Task: estimate the GLLB-SC result for Hf2N2Se (space group Immm).
Answer: theoretical energy band gap 3.46 eV

Q: What does LDA give for orthorhombic niobium palladium silicide (NbPdSi) (space group Pnma, No. 62) (-1% biaxial strain in the (001) plane)?
A: The density of electronic states g(E) within roughly 0.4 eV on either side of the Fermi level is 0.574 states/eV per atom.

Q: What does LDA give for chalcopyrite silver gallium telluride (remark: doubtful: the gap is so narrow that the bands may be inverted)?
A: The hole effective mass (harmonic mean over directions) is 0.069 m_e.

Task: estimate the r2SCAN result for Y3Co4As4 (space group Immm).
Answer: volume 16.7 Å3/atom

Q: What does PBEsol give for orthorhombic cesium niobium sulfide (CsNbS3) (space group Amm2, No. 38)?
A: The volume is 27.5 Å3/atom.

Q: What does r2SCAN give for orthorhombic chromium ruthenium phosphide (CrRuP) (space group Pnma, No. 62) (+1.6% biaxial strain in the (001) plane)?
A: The cell length a is 6.275 angstrom, the cell length b is 3.834 angstrom, the unit cell dimension c is 6.823 angstrom, the density ρ is 7.448 g/cc, the average distance from each atom to its closest neighbor is 2.375 angstrom and the distance from chromium to the closest atom in its first coordination shell is 2.538 angstrom.

Task: estimate the LDA result for cubic barium calcium hafnium oxide (BaCaHf2O6) (space group Fm-3m, No. 225).
Answer: E_f -3.73 eV per atom

Q: What does HSE06+D3 give for rhombohedral YOI (yttrium oxyiodide) (space group R-3m, No. 166)?
A: The density ρ is 5.425 g/cc, the average distance from each atom to its closest neighbor is 2.533 angstrom, the cell length a is 3.890 angstrom, the unit cell dimension c is 32.48 angstrom and the average I-site bond length (3 nearest neighbors) is 3.121 angstrom.